optB88-vdW//r²SCAN+rVV10 predicts that the reaction [C2H3O2]* + RuCp2 → C5H5* + [C2H3O2]Ru(C5H5) (RuCp2 = bis(cyclopentadienyl)ruthenium) at a full inhibitor layer of acetic acid (bound by AcOH + OH* → C2H3O2* + H2O; 3.4 per nm²) on amorphous SiO2 surface with an OH density of 4.1 nm⁻² (A = 1.45 nm² per cell) (remark: not checked against measurements; from a constrained structure, not a true saddle; one patch of a glass that a learned potential made; the slab has a lower form) has a TS energy relative to separated reactants of 2.88 eV and an activation energy from the adsorbed state of 3.75 eV.